DFT results

Calculations on MoO2Br2* → MoOBr2* + O* on Mo(321) with 10.8 × 10¹⁴ O atoms/cm² present beforehand (simulation cell of 1.11 nm² in the surface plane) with r²SCAN+rVV10//rev-vdW-DF2 (remark: the same calculation in rev-vdW-DF2 missed its lab check on clean surfaces' barriers; the barrier may be too high, as the path starts above the reactants' lowest state; the saddle has no imaginary mode on a rigid slab; the surface itself rearranges; the layer rearranges into a higher form than its reference, and a lower one may exist) yield an Ea,app (from the gas-phase reactant) of -2.76 eV and a coverage-induced shift of the transition-state energy from its clean-surface value, both relative to the gas phase of 4.20 eV.
With rev-vdW-DF2, we obtain for cyclo[C(CCH2)CHCHCHCH] adsorbed on Ru/Si-terminated CsCl-type RuSi(110) precovered with 14.4 Si per nm² (0.97 nm² cell) (remark: this method missed its lab check on clean surfaces) an adsorption energy (negative values indicate binding) of -2.41 eV and a coverage-induced change in adsorption energy from the clean surface (positive if weaker) of 0.19 eV.
With HSE, we obtain for Hf incorporated on the Al sublattice neighboring Hf incorporated on the Al sublattice in wurtzite AlN [P6_3mc, #186] (charge -1, spin 1/2, about Cs symmetry, nucleus: Al with 4 N at 1.83 to 1.91 Å, 3.01 Å from the atom with the most spin) (remark: the isotropic part lacks core polarization) an isotropic component of the aluminum-27 hyperfine interaction of 9.45 MHz and a b(²⁷Al) = (A∥ − A_iso)/2 of 1.49 MHz.
With LAK + Landauer transport, we obtain for Ru at the Σ11 (332)[1-10] STGB in fcc Cu (sitting substitutionally on Cu positions, solute excess counted as 3.34 solute atoms per nm²) (remark: the same calculation in r2SCAN missed its lab check on pure metals' clean boundaries; may not be converged) an impurity-induced excess boundary resistance (resistance × area) of 0.215 fΩ m², an AR of 0.402 fΩ m², a ⟨R⟩, average electron reflection probability of 31.1 % and an area-normalized Landauer conductance of 0.7732 ×10¹⁵ S/m².
With HSE06-D3(BJ)//r²SCAN+rVV10 with a ωB97M-V cluster correction, we obtain for the reaction SiH2Cl2(g) → SiHCl2* + H* (dissociative adsorption; SiHCl2 goes to the Sn atom and H to the Ge atom) at the two atoms of one dimer (bare Ge and bare Sn) on Ge(001)-(2×1) with all other surface sites capped by H (2.56 nm² slab cell) (remark: not checked against measurements) a reactant adsorption energy (negative if bound) of -0.59 eV.
Calculations on an O atom (bonded to 3 In; 2.84 Å from the defect) at an O vacancy holding two H (charge 0; as two H on metals; the missing O was bonded to 4 In; nearest metals In at 2.0 Å, In at 2.2 Å, In at 2.3 Å, In at 2.4 Å and In at 3.3 Å) in amorphous In2O3 with r²SCAN (remark: not checked against measurements; a learned potential made the glass; with the core hole its sign may differ) yield an initial-state ΔBE(O 1s) vs. the O mean in the defect-free film of -0.27 eV and an initial-state contribution to the O 1s binding energy shift, referenced to the same atom with no defect present of 0.16 eV.
Calculations on B1-phase GaN with Be occupying 4.17% and Si occupying 4.17% of cation sites (cell and ions relaxed to zero stress, single Ga44Be2Si2N48 SQS cell) with r²SCAN (remark: not checked against measurements) yield a cell length a of 4.205 angstrom.
Calculations on the elementary step Ti(CH3)Cl3* ⟶ TiCl3* + CH3* on Al3Ti(110) (Al termination) precovered with 7.1 CH3/nm² (simulation cell of 1.4 nm² in the surface plane) with RPBE//rev-vdW-DF2 (remark: an adsorbed state may be short-lived; the layer has a lower arrangement that the search missed; the saddle has no imaginary mode on a rigid slab; the program warned about an electronic state; the search may have missed a lower arrangement of the layer; the layer is metastable; a lower path may have been missed; the reactant is unbound in this method, so this means little) yield a forward activation barrier from the adsorbed reactant of 2.08 eV.